Within optPBE-vdW, Te2PtS6 (space group C2/m) (+1.5% uniaxial strain along [010]) is found to have a volume per atom of 25 Å^3/atom.
Pd2Ni2In2BiSb (space group Pm) was studied in r²SCAN, where its volume per atom equals 19 Å^3/atom.